r²SCAN gives Hf0.5Zr0.5O2:Lu (Pca2₁, 6.25% cation-site substitution, 1.56% of O sites vacant for charge balance) (in-plane lattice fixed to the polar phase's (111) plane at -2% biaxial strain, most stable orientation of this phase, one Hf15Zr15Lu2O63 special quasirandom structure) (remark: not checked against measurements) an energy relative to the polar orthorhombic Pca2_1 film of -0.8 meV per formula unit.
LDA gives Hf0.5Zr0.5O2 in the centrosymmetric, antipolar orthorhombic Pbca structure (in-plane lattice fixed to the polar phase's (011) plane at -2% biaxial strain, most stable orientation of this phase, one Hf16Zr16O64 special quasirandom structure) (remark: not checked against measurements) an energy relative to the polar orthorhombic Pca2_1 film of -17.8 meV per formula unit.
r²SCAN gives polar orthorhombic (Pca21) ZrO2 (clamped to the polar phase's (011) plane at -1% biaxial strain, in its own lowest orientation) (remark: not checked against measurements) an energy relative to the polar orthorhombic Pca2_1 film of 0.0 meV per formula unit.
LDA gives Ba-substituted Pbca Hf0.5Zr0.5O2 (antipolar orthorhombic), Ba/(all cations) = 3.12%, compensating O vacancy site fraction = 1.56% (in-plane lattice fixed to the polar phase's (111) plane at -3% biaxial strain, most stable orientation of this phase, one Zr16Hf15BaO63 special quasirandom structure) (remark: not checked against measurements) an energy relative to the polar orthorhombic Pca2_1 film of -35.0 meV per formula unit.
LDA predicts that Y-doped monoclinic HfO2 (P21/c) with Y on 12.5% of cation sites and charge-compensating vacancies on 3.12% of O sites (in-plane lattice fixed to the polar phase's (111) plane at +2% biaxial strain, most stable orientation of this phase, one Hf28Y4O62 special quasirandom structure) (remark: not checked against measurements) has an energy relative to the polar orthorhombic Pca2_1 film of 13.0 meV per formula unit.
r2SCAN+rVV10 gives the P21/c monoclinic phase of HfO2 with N dopants at 3.12% of anion sites and charge-neutralizing O vacancies at 1.56% of sites (pseudomorphic to the polar phase's (111) plane biaxially strained by -2%, adopting its own minimum-energy orientation, Hf32O61N2 cell) (remark: not checked against measurements; the monoclinic phase is strongly distorted) an energy relative to the polar orthorhombic Pca2_1 film of 11.0 meV per formula unit.
r2SCAN+rVV10 gives non-polar orthorhombic (Pbcn) HfO2 with Al on 6.25% of the cation sites and Nb on 6.25% of the cation sites (clamped to the polar phase's (001) plane at 0% biaxial strain, in its own lowest orientation, one quasi-random Hf28Al2Nb2O64 cell) (remark: not checked against measurements) an energy relative to the polar orthorhombic Pca2_1 film of 57.3 meV per formula unit.
r²SCAN predicts that polar orthorhombic (Pca21) Hf0.5Zr0.5O2 with Sn on 6.25% of the cation sites (in-plane lattice fixed to the polar phase's (001) plane at +2% biaxial strain, most stable orientation of this phase, one Hf15Zr15Sn2O64 special quasirandom structure) (remark: not checked against measurements) has an energy relative to the polar orthorhombic Pca2_1 film of -13.5 meV per formula unit.
r2SCAN+rVV10 gives antipolar orthorhombic (Pbca) ZrO2 with Y on 12.5% of the cation sites and compensating vacancies on 3.12% of the O sites (clamped to the polar phase's (001) plane at -2% biaxial strain, in its own lowest orientation, one quasi-random Zr28Y4O62 cell) (remark: not checked against measurements; a more distorted form of the stress-free polar phase is lower) an energy relative to the polar orthorhombic Pca2_1 film of -49.8 meV per formula unit.
r2SCAN+rVV10 gives t-ZrO2:Ga (P42/nmc) with 6.25% Ga on the cation sublattice and 1.56% charge-compensating V_O on the O sublattice (in-plane lattice fixed to the polar phase's (111) plane at +3% biaxial strain, most stable orientation of this phase, one Zr30Ga2O63 special quasirandom structure) (remark: this method missed its lab check; the polar phase is strongly distorted; the tetragonal cell is distorted, and is tetragonal only on average) an energy relative to the polar orthorhombic Pca2_1 film of -6.2 meV per formula unit.
LDA predicts that Hf0.5Zr0.5O2:Gd (Pca2₁, 6.25% cation-site substitution, 1.56% of O sites vacant for charge balance) (in-plane lattice fixed to the polar phase's (001) plane at +2% biaxial strain, most stable orientation of this phase, one Hf15Zr15Gd2O63 special quasirandom structure) (remark: not checked against measurements) has an energy relative to the polar orthorhombic Pca2_1 film of -13.3 meV per formula unit.
LDA gives t-HfO2:Gd (P42/nmc) with 6.25% Gd on the cation sublattice and 1.56% charge-compensating V_O on the O sublattice (in-plane lattice fixed to the polar phase's (001) plane at +3% biaxial strain, most stable orientation of this phase, one Hf30Gd2O63 special quasirandom structure) (remark: the same calculation in r2SCAN+rVV10 missed its lab check; the tetragonal cell is distorted, and is tetragonal only on average) an energy relative to the polar orthorhombic Pca2_1 film of 1.3 meV per formula unit.